Zr6H7 (R3m, No. 160) was studied in r²SCAN, where its volume equals 12.5 A^3/atom.